DFT results

Q: What does PBE+D3(BJ) give for HfAsI (No. 156) (biaxially strained by -2% in the (0001) plane) (remark: without LO-TO splitting)?
A: The highest optical phonon frequency at Γ is 224 1/cm.

Q: What does PBE give for InGa3As2Sb2 (Amm2) (remark: without LO-TO splitting)?
A: The highest optical phonon frequency at Γ is 219 1/cm.